Simulation summary

With DD-RSH-CAM, we obtain for interstitial C in zinc-blende GaSb (F-43m) (remark: an unsure finite-size correction; a lower state may be missing; not converged with the cell's size; this method missed its lab check on levels) a zero phonon line (hole capture at charge -1) of 0.69 eV. With HSE06, we obtain for Cu on Ti's site in tetragonal PbTiO3 (P4mm) (remark: this method missed its lab check on levels) a zero phonon line (hole capture at charge -3) of 2.31 eV, a relaxation energy (hole capture at charge -3) of 1.23 eV, a mean phonon energy (hole capture at charge -3) of 51 meV, a lower bound on the Huang Rhys factor (hole capture at charge -3) of 24.1, a classical barrier to nonradiative capture (hole capture at charge -3) of 0.24 eV and an emission peak if radiative (hole capture at charge -3) of 1.08 eV. With HSE06, we obtain for Ru on Li's site in ferroelectric LiNbO3 (R3c) a zero phonon line (hole capture at charge +2) of 2.62 eV, a relaxation energy (hole capture at charge +2) of 1.02 eV, a mean phonon energy (hole capture at charge +2) of 70 meV, a lower bound on the Huang Rhys factor (hole capture at charge +2) of 14.6, a classical barrier to nonradiative capture (hole capture at charge +2) of 0.63 eV and an emission peak if radiative (hole capture at charge +2) of 1.60 eV. With r2SCAN+rVV10 with HSE06 band edges, we obtain for Co on Cd's site in wurtzite CdS (P63mc) (remark: this method missed its lab check on levels) a zero phonon line (electron capture at charge +1) of 2.01 eV, a relaxation energy (electron capture at charge +1) of 0.26 eV, a mean phonon energy (electron capture at charge +1) of 36 meV, a lower bound on the Huang Rhys factor (electron capture at charge +1) of 7.2, a classical barrier to nonradiative capture (electron capture at charge +1) of 2.92 eV and an emission width at 300 K (electron capture at charge +1) of 0.29 eV. With HSE06, we obtain for Zr on Ga's site in zinc-blende GaAs (F-43m) (remark: this method missed its lab check on levels) a zero phonon line (hole capture at charge 0) of 1.05 eV, a relaxation energy (hole capture at charge 0) of 0.10 eV, an emission peak if radiative (hole capture at charge 0) of 0.94 eV and an emission width at 300 K (hole capture at charge 0) of 0.17 eV. With DD-RSH-CAM, we obtain for Co on Mg's site in MgO (Fm-3m) (remark: this method missed its lab check on levels) a zero phonon line (electron capture at charge +1) of 5.57 eV, a relaxation energy (electron capture at charge +1) of 1.53 eV, a mean phonon energy (electron capture at charge +1) of 78 meV, a lower bound on the Huang Rhys factor (electron capture at charge +1) of 19.6, a classical barrier to nonradiative capture (electron capture at charge +1) of 2.66 eV and an emission peak if radiative (electron capture at charge +1) of 4.04 eV. Calculations on W on Zr's site in monoclinic ZrO2 (P21/c) with r2SCAN with HSE06 band edges yield a zero phonon line (hole capture at charge +1) of 2.96 eV, a relaxation energy (hole capture at charge +1) of 0.79 eV, a mean phonon energy (hole capture at charge +1) of 80 meV, a lower bound on the Huang Rhys factor (hole capture at charge +1) of 9.9, a classical barrier to nonradiative capture (hole capture at charge +1) of 1.48 eV and an emission width at 300 K (hole capture at charge +1) of 0.62 eV. With r2SCAN with HSE06 band edges + a polaron self-interaction correction, we obtain for a Mg interstitial defect (Mg<sub>i</sub>) in ordered Hf<sub>0.5</sub>Zr<sub>0.5</sub>O<sub>2</sub> (Cmmm) (remark: a lower state may be missing) a zero phonon line (hole capture at charge +1) of 4.65 eV, a relaxation energy (hole capture at charge +1) of 0.82 eV, a mean phonon energy (hole capture at charge +1) of 77 meV, a lower bound on the Huang Rhys factor (hole capture at charge +1) of 10.7, a classical barrier to nonradiative capture (hole capture at charge +1) of 4.47 eV and an emission width at 300 K (hole capture at charge +1) of 0.62 eV. Calculations on Al-site Ru (Ru<sub>Al</sub>) in YAG (Y<sub>3</sub>Al<sub>5</sub>O<sub>12</sub>) (on the 16a site with 6 O neighbours at a mean 1.92 Å) with DD-RSH-CAM yield a zero phonon line (electron capture at charge +1) of 4.12 eV, a relaxation energy (electron capture at charge +1) of 1.06 eV, a mean phonon energy (electron capture at charge +1) of 87 meV, a lower bound on the Huang Rhys factor (electron capture at charge +1) of 12.1, a classical barrier to nonradiative capture (electron capture at charge +1) of 2.23 eV and an emission peak if radiative (electron capture at charge +1) of 3.07 eV. With r2SCAN with HSE06 band edges, we obtain for Bi on Hf's site in HfO2 (P42/nmc) (remark: this method missed its lab check on levels) a zero phonon line (electron capture at charge +1) of 4.19 eV, a relaxation energy (electron capture at charge +1) of 1.08 eV, a mean phonon energy (electron capture at charge +1) of 73 meV, a lower bound on the Huang Rhys factor (electron capture at charge +1) of 14.9, a classical barrier to nonradiative capture (electron capture at charge +1) of 2.24 eV and an emission width at 300 K (electron capture at charge +1) of 0.70 eV. Calculations on a Mo interstitial defect (Mo<sub>i</sub>) in hafnon (HfSiO<sub>4</sub>) with DD-RSH-CAM (remark: a lower state may be missing; this method missed its lab check on levels) yield a zero phonon line (electron capture at charge +3) of 4.68 eV, a relaxation energy (electron capture at charge +3) of 1.08 eV, a mean phonon energy (electron capture at charge +3) of 79 meV, a lower bound on the Huang Rhys factor (electron capture at charge +3) of 13.6, a classical barrier to nonradiative capture (electron capture at charge +3) of 2.99 eV and an emission peak if radiative (electron capture at charge +3) of 3.60 eV. With DD-RSH-CAM, we obtain for Si-site Ni (Ni<sub>Si</sub>) in 3C-SiC (F-43m) (remark: this method missed its lab check on levels) a zero phonon line (electron capture at charge 0) of 1.56 eV, a relaxation energy (electron capture at charge 0) of 0.28 eV, a mean phonon energy (electron capture at charge 0) of 75 meV, a lower bound on the Huang Rhys factor (electron capture at charge 0) of 3.7, a classical barrier to nonradiative capture (electron capture at charge 0) of 1.48 eV and an emission peak if radiative (electron capture at charge 0) of 1.28 eV. Calculations on Ga-site Pt (Pt<sub>Ga</sub>) in CuAu-I Ga<sub>0.5</sub>Al<sub>0.5</sub>As (an ordered alloy) with DD-RSH-CAM yield a zero phonon line (electron capture at charge 0) of 1.17 eV, a relaxation energy (electron capture at charge 0) of 0.14 eV, a mean phonon energy (electron capture at charge 0) of 29 meV, a lower bound on the Huang Rhys factor (electron capture at charge 0) of 4.9, a classical barrier to nonradiative capture (electron capture at charge 0) of 1.86 eV and an emission peak if radiative (electron capture at charge 0) of 1.03 eV. Calculations on interstitial N in zinc-blende AlAs (F-43m) with HSE06 (remark: a lower state may be missing; this method missed its lab check on levels) yield a zero phonon line (hole capture at charge -1) of 1.21 eV, a relaxation energy (hole capture at charge -1) of 0.55 eV, a mean phonon energy (hole capture at charge -1) of 39 meV, a lower bound on the Huang Rhys factor (hole capture at charge -1) of 14.0, a classical barrier to nonradiative capture (hole capture at charge -1) of 0.19 eV and an emission peak if radiative (hole capture at charge -1) of 0.65 eV. Calculations on Co on B's site in h-BN (P63/mmc) with r2SCAN+rVV10 with HSE06 band edges (remark: this method missed its lab check on levels) yield a zero phonon line (hole capture at charge -1) of 2.93 eV, a relaxation energy (hole capture at charge -1) of 0.45 eV, a mean phonon energy (hole capture at charge -1) of 110 meV, a lower bound on the Huang Rhys factor (hole capture at charge -1) of 4.1, a classical barrier to nonradiative capture (hole capture at charge -1) of 3.39 eV and an emission width at 300 K (hole capture at charge -1) of 0.53 eV. With r2SCAN with HSE06 band edges, we obtain for F-site S (S<sub>F</sub>) in rhombohedral YOF (R-3m) (remark: this method missed its lab check on levels) a zero phonon line (electron capture at charge 0) of 4.50 eV, a relaxation energy (electron capture at charge 0) of 1.19 eV, a mean phonon energy (electron capture at charge 0) of 52 meV, a lower bound on the Huang Rhys factor (electron capture at charge 0) of 23.0, a classical barrier to nonradiative capture (electron capture at charge 0) of 2.29 eV and an emission width at 300 K (electron capture at charge 0) of 0.67 eV. Calculations on Ba on a lattice site (Ba<sub>Si</sub>) in diamond cubic Si with r2SCAN with HSE06 band edges (remark: not converged with the cell's size) yield a zero phonon line (electron capture at charge +1) of 0.60 eV. With HSE06, we obtain for vanadium on a lattice site in diamond (C) (remark: this method missed its lab check on levels) a zero phonon line (hole capture at charge -1) of 3.00 eV, a relaxation energy (hole capture at charge -1) of 0.07 eV, an emission peak if radiative (hole capture at charge -1) of 2.93 eV and an emission width at 300 K (hole capture at charge -1) of 0.14 eV. Calculations on a Zn interstitial defect (Zn<sub>i</sub>) in ordered Ge<sub>0.25</sub>Si<sub>0.75</sub> (P-4m2) (an ordered alloy) with HSE06 (remark: a lower state may be missing; this method missed its lab check on levels) yield a zero phonon line (hole capture at charge 0) of 0.51 eV, a relaxation energy (hole capture at charge 0) of 0.02 eV, an emission peak if radiative (hole capture at charge 0) of 0.49 eV and an emission width at 300 K (hole capture at charge 0) of 0.08 eV. Calculations on interstitial Cr in rutile TiO2 (P42/mnm) with r2SCAN with HSE06 band edges (remark: a lower state may be missing) yield a zero phonon line (electron capture at charge +4) of 2.10 eV, a relaxation energy (electron capture at charge +4) of 0.69 eV, a mean phonon energy (electron capture at charge +4) of 79 meV, a lower bound on the Huang Rhys factor (electron capture at charge +4) of 8.7, a classical barrier to nonradiative capture (electron capture at charge +4) of 0.72 eV and an emission width at 300 K (electron capture at charge +4) of 0.58 eV. With DD-RSH-CAM, we obtain for Sc-site Mo (Mo<sub>Sc</sub>) in ordered Sc<sub>0.125</sub>Al<sub>0.875</sub>N (Cm) (an ordered alloy) a zero phonon line (electron capture at charge +2) of 3.74 eV, a relaxation energy (electron capture at charge +2) of 0.79 eV, a mean phonon energy (electron capture at charge +2) of 98 meV, a lower bound on the Huang Rhys factor (electron capture at charge +2) of 8.1, a classical barrier to nonradiative capture (electron capture at charge +2) of 2.73 eV and an emission peak if radiative (electron capture at charge +2) of 2.94 eV. With r2SCAN with HSE06 band edges, we obtain for Si-site Ca (Ca<sub>Si</sub>) in beta-Si<sub>3</sub>N<sub>4</sub> (P6<sub>3</sub>/m) a zero phonon line (electron capture at charge -1) of 3.56 eV, a relaxation energy (electron capture at charge -1) of 1.04 eV and an emission width at 300 K (electron capture at charge -1) of 0.76 eV. Calculations on Sn-site Ag (Ag<sub>Sn</sub>) in ordered inverse spinel Zn<sub>2</sub>SnO<sub>4</sub> (P4<sub>1</sub>22) with r2SCAN with HSE06 band edges yield a zero phonon line (hole capture at charge -1) of 1.90 eV, a relaxation energy (hole capture at charge -1) of 0.68 eV, a mean phonon energy (hole capture at charge -1) of 42 meV, a lower bound on the Huang Rhys factor (hole capture at charge -1) of 15.9, a classical barrier to nonradiative capture (hole capture at charge -1) of 0.55 eV and an emission width at 300 K (hole capture at charge -1) of 0.49 eV. Calculations on W-site Sb (Sb<sub>W</sub>) in 2H-WS<sub>2</sub> with HSE06 (remark: this method missed its lab check on levels) yield a zero phonon line (electron capture at charge 0) of 1.33 eV, a relaxation energy (electron capture at charge 0) of 0.05 eV, an emission peak if radiative (electron capture at charge 0) of 1.28 eV and an emission width at 300 K (electron capture at charge 0) of 0.12 eV. With HSE06, we obtain for a Pd interstitial defect (Pd<sub>i</sub>) in hexagonal La<sub>2</sub>O<sub>3</sub> (P-3m1) (remark: a lower state may be missing; this method missed its lab check on levels) a zero phonon line (electron capture at charge +1) of 2.69 eV, a relaxation energy (electron capture at charge +1) of 1.40 eV, an emission peak if radiative (electron capture at charge +1) of 1.28 eV and an emission width at 300 K (electron capture at charge +1) of 0.72 eV. With DD-RSH-CAM, we obtain for Al on Ga's site in ZnInGaO4 (R3m) (remark: not converged with the cell's size; a charge may not be stable; the carriers may be the host's own) a zero phonon line (electron capture at charge +1) of 3.26 eV, a relaxation energy (electron capture at charge +1) of 1.31 eV, a mean phonon energy (electron capture at charge +1) of 59 meV, a lower bound on the Huang Rhys factor (electron capture at charge +1) of 22.0, a classical barrier to nonradiative capture (electron capture at charge +1) of 0.73 eV and an emission peak if radiative (electron capture at charge +1) of 1.95 eV. Calculations on interstitial Au in zinc-blende GeSi (F-43m) with r2SCAN with HSE06 band edges (remark: a lower state may be missing) yield a zero phonon line (hole capture at charge 0) of 0.72 eV. Calculations on As-site Cl (Cl<sub>As</sub>) in zinc blende BAs with HSE06 yield a zero phonon line (electron capture at charge +1) of 1.05 eV, a relaxation energy (electron capture at charge +1) of 0.11 eV, a mean phonon energy (electron capture at charge +1) of 51 meV, a lower bound on the Huang Rhys factor (electron capture at charge +1) of 2.1, a classical barrier to nonradiative capture (electron capture at charge +1) of 2.10 eV and an emission peak if radiative (electron capture at charge +1) of 0.95 eV. Calculations on interstitial Co in zinc-blende BP (F-43m) with HSE06 (remark: a lower state may be missing; this method missed its lab check on levels) yield a zero phonon line (hole capture at charge 0) of 1.16 eV, a relaxation energy (hole capture at charge 0) of 0.08 eV, an emission peak if radiative (hole capture at charge 0) of 1.09 eV and an emission width at 300 K (hole capture at charge 0) of 0.15 eV. Calculations on Si-site Sc (Sc<sub>Si</sub>) in Si<sub>2</sub>ON<sub>2</sub> (Cmc2<sub>1</sub>) with r2SCAN with HSE06 band edges + a polaron self-interaction correction (remark: this method missed its lab check on levels) yield a zero phonon line (electron capture at charge 0) of 5.23 eV, a relaxation energy (electron capture at charge 0) of 1.07 eV, a mean phonon energy (electron capture at charge 0) of 85 meV, a lower bound on the Huang Rhys factor (electron capture at charge 0) of 12.6, a classical barrier to nonradiative capture (electron capture at charge 0) of 4.02 eV and an emission width at 300 K (electron capture at charge 0) of 0.74 eV. With DD-RSH-CAM, we obtain for a Ta interstitial defect (Ta<sub>i</sub>) in wurtzite AlN (remark: a lower state may be missing; this method missed its lab check on levels) a zero phonon line (hole capture at charge +2) of 3.50 eV, a relaxation energy (hole capture at charge +2) of 0.69 eV, a mean phonon energy (hole capture at charge +2) of 84 meV, a lower bound on the Huang Rhys factor (hole capture at charge +2) of 8.2, a classical barrier to nonradiative capture (hole capture at charge +2) of 2.85 eV and an emission peak if radiative (hole capture at charge +2) of 2.80 eV. With HSE06, we obtain for Mo-site Li (Li<sub>Mo</sub>) in 2H-MoS<sub>2</sub> (P6<sub>3</sub>/mmc) (remark: a lower state may be missing) a zero phonon line (hole capture at charge -2) of 0.89 eV, a relaxation energy (hole capture at charge -2) of 0.04 eV, an emission peak if radiative (hole capture at charge -2) of 0.84 eV and an emission width at 300 K (hole capture at charge -2) of 0.11 eV.